[r²SCAN + harmonic transition-state theory] Ru2Al3 in #139, Cl(i) migration, fast-diffusion direction, parallel to the (001) plane (remark: not checked against measurements; most of the impurity would be trapped at vacancies, so a measured diffusivity would be lower; reaching this path from the most stable site may cost more): base-10 logarithm of the diffusivity D (m²/s) at 100 °C = -30.0, base-10 logarithm of the diffusivity D (m²/s) at 400 °C = -19.5, base-10 logarithm of the diffusivity D (m²/s) at 800 °C = -14.6, Arrhenius activation energy Ea of diffusion at 400 °C = 1.76 eV, base-10 logarithm of the Arrhenius prefactor for diffusion in m²/s at 400 °C = -6.3
[RPBE + harmonic transition-state theory on rescaled r²SCAN geometries and vibrations] excess chlorine atom in a-Ta36Si14N50, average over simulation cells, without tunneling correction (remark: not checked against measurements; a most stable site has a host atom moved to another place, and a lower one may have been missed; the glass itself settled at a site, which makes this unsure; leaves out a cell with no converged saddle; for H in metallic glasses such barriers are mostly above the measured ones; a learned potential made the glass; may be off by several orders of magnitude): decimal logarithm of diffusivity D in m²·s⁻¹ at T = 25 °C = -73.6, decimal logarithm of diffusivity D in m²·s⁻¹ at T = 100 °C = -60.2, decimal logarithm of diffusivity D in m²·s⁻¹ at T = 400 °C = -36.5
[RPBE + harmonic transition-state theory on rescaled r²SCAN geometries and vibrations] Cu in #225, B(i) migration (remark: the same calculation in r2SCAN missed its lab check on diffusivities; most of the impurity would be trapped at vacancies, so a measured diffusivity would be lower): base-10 logarithm of the diffusivity D (m²/s) at 100 °C = -17.1, base-10 logarithm of the diffusivity D (m²/s) at 400 °C = -12.0, base-10 logarithm of the diffusivity D (m²/s) at 800 °C = -9.6, Arrhenius activation energy Ea of diffusion at 400 °C = 0.85 eV, base-10 logarithm of the Arrhenius prefactor for diffusion in m²/s at 400 °C = -5.6
[r²SCAN + harmonic transition-state theory] CuAl2 in I4/mcm, F migration by the interstitial mechanism, in the fastest direction, along [001] (remark: not checked against measurements): base-10 logarithm of the diffusivity D (m²/s) at 100 °C = -9.8, base-10 logarithm of the diffusivity D (m²/s) at 400 °C = -8.2, base-10 logarithm of the diffusivity D (m²/s) at 800 °C = -7.4, Arrhenius activation energy Ea of diffusion at 400 °C = 0.27 eV, base-10 logarithm of the Arrhenius prefactor for diffusion in m²/s at 400 °C = -6.1